Simulation summary

Q: What does DFT-r2SCAN give for CeMgZr3N6 in P21/m?
A: The orientationally averaged coefficient of linear thermal expansion α$_{L}$ at 300 K from fully quasiharmonic r²SCAN calculations is 9.2 ×10⁻⁶ K⁻¹ and the fraction of the positive contribution to thermal expansion canceled by modes with negative Grüneisen parameters at 300 K (r2SCAN) is 0.00 %.

Task: estimate the DFT-r2SCAN result for Na2PtCuAl4Ge2 in I4/mmm.
Answer: orientationally averaged coefficient of linear thermal expansion α$_{L}$ at 300 K from fully quasiharmonic r²SCAN calculations 21.5 ×10⁻⁶ K⁻¹ and fraction of the positive contribution to thermal expansion canceled by modes with negative Grüneisen parameters at 300 K (r2SCAN) 0.00 %

Task: estimate the DFT-r2SCAN result for tetragonal Mg$_{3}$Ni$_{3}$Al$_{2}$ in No. 123.
Answer: orientationally averaged coefficient of linear thermal expansion α$_{L}$ at 300 K from fully quasiharmonic r²SCAN calculations 18.8 ×10⁻⁶ K⁻¹ and fraction of the positive contribution to thermal expansion canceled by modes with negative Grüneisen parameters at 300 K (r2SCAN) 0.00 %

Q: What does DFT-r2SCAN give for Pb3CdRu4O14 in R-3m?
A: The orientationally averaged coefficient of linear thermal expansion α$_{L}$ at 300 K from fully quasiharmonic r²SCAN calculations is 9.7 ×10⁻⁶ K⁻¹ and the fraction of the positive contribution to thermal expansion canceled by modes with negative Grüneisen parameters at 300 K (r2SCAN) is 0.00 %.

Task: estimate the DFT-r2SCAN result for rock-salt NbC.
Answer: orientationally averaged coefficient of linear thermal expansion α$_{L}$ at 300 K from fully quasiharmonic r²SCAN calculations 7.0 ×10⁻⁶ K⁻¹ and fraction of the positive contribution to thermal expansion canceled by modes with negative Grüneisen parameters at 300 K (r2SCAN) 0.00 %
When it is measured, the linear thermal expansion coefficient is 6.7 10⁻⁶/K (fcc).

Task: estimate the DFT-r2SCAN result for monoclinic Ca$_{2}$MgTeO$_{6}$ in No. 14.
Answer: orientationally averaged coefficient of linear thermal expansion α$_{L}$ at 300 K from fully quasiharmonic r²SCAN calculations 9.8 ×10⁻⁶ K⁻¹ and fraction of the positive contribution to thermal expansion canceled by modes with negative Grüneisen parameters at 300 K (r2SCAN) 0.00 %